DFT results

| crystal | symmetry | method | enthalpy of formation [eV atom⁻¹] |
|---|---|---|---|
| orthorhombic RhNiCuAl3 | #38 | AM05 | -0.67 |